Calculated properties

Crystal  Case  Method  Remark  ΔE$_{rxn}$ (species adsorbed separately) [eV]
BN(CH$_{3}$)$_{2}$(ads) → N(CH$_{3}$)$_{2}$(ads) + B(ads) on the Mo(110) surface  -  r2SCAN+rVV10//rev-vdW-DF2  not checked against measurements  0.39
the reaction Ru(Me-amd)* + H* → Ru* + HMe-amd* on Ru(10-15)  HMe-amd: N,N'-dimethylacetamidine, Me-amd: N,N'-dimethylacetamidinate  optB88-vdW//rev-vdW-DF2  this method puts whole depositions too far uphill  0.28